- (20-23) ruthenium grain boundary in its second structural form: PET-MAD (a learned potential) boundary energy 1.65 J/m², excess volume 0.169 Å
- a Σ11(113) grain boundary in Cu: PET-MAD (a learned potential) boundary energy 0.344 J/m², excess volume 0.152 Å
- Σ11(332) grain boundary in Mo, second form: PET-MAD (a learned potential) boundary energy 2.11 J/m², excess volume 0.206 Å